DFT (r2SCAN) predicts that the silver rhodium telluride AgRhTe4 in #10 has a modulus of rigidity of 24 GPa and a Young's modulus of 59 GPa. DFT (r2SCAN) gives Hf2Co in I4/mcm a modulus of rigidity of 41 GPa and a Young's modulus of 111 GPa. DFT-PBEsol predicts that MgCrB4 in Pbam has a modulus of rigidity of 148 GPa and a Young's modulus of 354 GPa. DFT (r2SCAN) gives stannite SnFeCu2S4 a modulus of rigidity of 29 GPa and a Young's modulus of 78 GPa. DFT (r2SCAN) predicts that the manganese zirconium selenide MnZr2Se4 in #12 has a modulus of rigidity of 38 GPa and a Young's modulus of 96 GPa. r2SCAN+rVV10 gives SnSb4Se5S2 in #164 a modulus of rigidity of 23.3 GPa and a Young's modulus of 58 GPa. DFT (r2SCAN) predicts that Si2BAs in #160 has a modulus of rigidity of 86 GPa and a Young's modulus of 203 GPa. r2SCAN+rVV10 gives C2H5N3S2 in P21/c a modulus of rigidity of 5 GPa and a Young's modulus of 13 GPa.